Computed values

Formula  Symmetry  Functional  Bulk modulus [GPa]
YIrF6  R-3, no. 148  r2SCAN  16
KSnF3  P-1, no. 2  r2SCAN  19
Ta5VW2  I4/mmm, no. 139  r2SCAN  212
Ca2Pd12P7  P-3, no. 147  r2SCAN  142